| crystal | space group | system | method | remark | result |
|---|---|---|---|---|---|
| diamond-cubic Ge | Fd-3m | Sn on Ge's site next to interstitial H, at the measured lattice, charge -1, C3v symmetry, local vibrational mode: the 2nd highest of 2, a bend or wag of H across its bond to Ge, 2-fold degenerate | DFT (r2SCAN) | the cell may be too small | isotope shift of the harmonic wavenumber (D in place of the defect's H) -211.0 cm-1; harmonic H/D wavenumber ratio (D in place of the defect's H) 1.408 |
| N₂H₄ on NH/Ru(101̄5) at a precoverage of 8.9 NH/nm² | - | 1.35 nm² cell | optB88-vdW//rev-vdW-DF2 | the same calculation in rev-vdW-DF2 missed its lab check on clean surfaces | adsorption energy (negative if bound) -1.04 eV; change in adsorption energy from the clean surface (positive if weaker) 0.96 eV |
| (1̄11) face of bare monoclinic ZrO₂ | - | ordered monolayer of the alcohol C8H18O (R-OH → RO* + H*, R = octyl, H* on a surface anion) | optB88-vdW on rev-vdW-DF2 geometries | not checked against measurements; a small difference, which magnifies errors; at one density or more, protons moved, so the layer isn't quite the equation's product | reaction energy per added molecule (on going from 2.25 to 4.51 per nm², negative if favourable) -1.9 eV |
| monoclinic HfO2 | P21/c | Ti on Hf's site next to interstitial Li, charge -1, spin 1, about C1 symmetry, nucleus: Hf with 7 O at 2.06 to 2.25 Å, 3.53 Å from the atom with the most spin | hybrid DFT (HSE06) | hardly checked against measurements for such a metal; the isotropic part lacks core polarization | principal ¹⁷⁷Hf hyperfine value (smallest in size) 3.63 MHz; principal ¹⁷⁷Hf hyperfine value (middle in size) 3.88 MHz; principal ¹⁷⁷Hf hyperfine value (largest in size) 3.99 MHz |
| gas-phase dissociative ionization e⁻ + CrCp(CO)2(NO) → CrCp(CO)2 + NO⁺ + 2 e⁻ | - | - | r2SCAN-D4//ωB97X-D3(BJ) | not checked against measurements; the double hybrid and the other functionals disagree | thermochemical threshold energy at 0 K 12.85 eV |
| uncovered (101̄0) face of ZnO in the wurtzite structure | - | reaction TiCl3* → TiCl2* + Cl* (further dissociation; following TiCl4 → TiCl3* + Cl*; the grafted Ti is bonded to two O of the surface), 1.34 nm² cell | rev-vdW-DF2//r2SCAN+rVV10 | not checked against measurements | activation barrier 0.29 eV; reverse barrier 0.80 eV |
| (100) SnCu₃ surface | Pmmn | D0a structure, axes b < c < a, 16.4 Å slab, relaxed in the 1×1 cell, cut between atomic planes 1.35 Å apart, with Cu and Sn outermost on one side and Cu on the other, on the side cut with Cu and Sn outermost, for the Cu atom 0.29 Å below the outermost atom | DFT (r2SCAN) | - | outward displacement from the bulk site -0.19 Å; lateral displacement from the bulk site 0.22 Å; Bader charge -0.08 e; shortest Cu-Sn distance 2.567 Å |
| MgZnO2 (Pmc21) with Nb on 3.12% of the Zn sites (6.6×10²⁰ cm⁻³) | - | ordered alloy, periodic array of neutral dopants, at the undoped r2SCAN lattice, no spin-orbit coupling | DFT (r2SCAN) | not checked against measurements | dopant scattering potential for electrons (rms matrix element times cell volume, between states 0.56 Å⁻¹ apart and 0.78 eV from the band edge) 62 eV Å³ |
| SiO₂(101) (α-cristobalite, 4.9 Si–CH₃ nm⁻²) | - | O atom (in O4Ru; bonded to Ru; one of 2 alike) of reacted RuO4 (turned into CH3O4Ru (with CH3 from the slab, on Si)), coverage 0.61 per nm² | r2SCAN ΔSCF on r2SCAN+rVV10 geometries | its lab check passed, but had no case like this; other products may be lower | initial-state part of the O 1s shift (relative to the substrate's own line) 1.94 eV |
| IrH(PF₃)₄* → Ir(PF₃)₄* + H* on Ir(111) precovered with 5.0 O/nm² | - | 1.61 nm² cell | harmonic transition-state theory on r2SCAN+rVV10//rev-vdW-DF2 | the same calculation in rev-vdW-DF2 missed its lab check on clean surfaces' barriers; the saddle is mainly another motion than the bond's breaking | log10 of the forward rate constant in s⁻¹ (200 °C) 11.5; log10 of the forward rate constant in s⁻¹ (300 °C) 11.5; log10 of the forward rate constant in s⁻¹ (400 °C) 11.5 |
| c-BN:O (F-43m) with O_N on 6.25% of N sites, 5.3×10²¹ cm⁻³ | - | periodic array of neutral dopants, at the undoped r2SCAN lattice, no spin-orbit coupling | TASK on r2SCAN geometries | the same calculation in HSE06 missed its lab check; the mass is rough, as the band is strongly mixed | optical effective mass of the electrons 0.452 m_e; unscreened plasma energy 4.02 eV |
| clean Cu(111) surface | - | O atom (bonded to N, and to Cu of the surface) of intact adsorbed Co(CO)3(NO), coverage 1.14 per nm² | r2SCAN on r2SCAN+rVV10 geometries | - | Bader charge of O (ground state) -0.57 e; Bader charge of O (with the core hole, counting its charge) -0.49 e; adsorbate's gain of Bader electrons with the core hole (which overstates the charge transfer) 0.93 |
| the aqueous conversion of [ReO3(C4H5O6)(H2O)] (distorted octahedral, singlet, ligand bound by 1 alcohol O and 1 carboxyl O, protonated at alcohol O and carboxyl O ×2) to [ReO2(C4H4O6)(OH)(H2O)] (octahedral, singlet, ligand bound by 1 alcohol O and 1 carboxyl O, protonated at alcohol O and carboxyl O) | - | balanced by liquid water; ligand, in any protonation state: L-tartrate | PBE0-D3(BJ)/SMD//B3LYP-D4 with no outer waters | not checked against measurements | standard Gibbs energy change at 25 °C 9.6 kJ/mol |
| reaction Ru(acac)2(CO)2(g) + AlCl3(g) + 7/2 H2(g) → RuAl(s) + CH3CCC(CH3)O(g) + CH3CHO(g) + CH3CCH(g) + 2 CO(g) + 3 HCl(g) + 2 H2O(g) | - | acac: acetylacetonate | ωB97M-V with measured sublimation enthalpies and rev-vdW-DF2's formation energy of the solid | this method missed its lab check | reaction enthalpy at 298 K 6.24 eV |
| BeSe | F-43m | in tension along [100], other stresses relaxed | DFT (r2SCAN) | - | true tensile stress (at 15% tensile strain) 16.7 GPa; true tensile stress (at 17.5% tensile strain) 19.3 GPa; true tensile stress (at 20% tensile strain) 21.7 GPa; true tensile stress (at 22.5% tensile strain) 24.1 GPa; true tensile stress (at 25% tensile strain) 26.2 GPa; true tensile stress (at 27.5% tensile strain) 28.2 GPa |
| a-Ga₂O₃ | - | O atom (neighbours Ga at 1.79 Å (which has 4 O), Ga at 1.88 Å (5 O), Ga at 1.92 Å (6 O)), defect-free, quenched sample 5, 1 eV broadening, energy scale calibrated to ZnO's measured peak | LAK with a full core hole on r2SCAN geometries | such values missed their lab check; a learned potential made the glass | onset of the O K-edge absorption (where the cross-section reaches 0.25 Mb) 532.97 eV; centroid of the O K-edge absorption (over 528 to 548 eV) 539.20 eV; peak energy of the O K-edge absorption (1st of 3 peaks) 536.0 eV; peak energy of the O K-edge absorption (2nd of 3 peaks) 539.3 eV; peak energy of the O K-edge absorption (3rd of 3 peaks) 542.4 eV |